DFT results

At the RPBE//rev-vdW-DF2 level, conversion of surface-bound cyclo[CCHCH2CH(O)CHCH] to cyclo[CCHCHCH(O)CHCH] by O adatoms, with OH* as co-product, on Ru(10-15) shows an activation barrier from reactants adsorbed at infinite separation of 1.71 eV.

At the r²SCAN+rVV10//rev-vdW-DF2 level, the reaction MoCp2* + O* → Mo(Cp)* + cyclo[CH(O)CHCHCHCH]* on Mo(321) (remark: the same calculation in rev-vdW-DF2 missed its lab check; the barrier may be far too high, as the path may not begin at the reactant's lowest pose; only an estimate, as no saddle converged) shows an activation barrier from reactants adsorbed at infinite separation of 3.11 eV.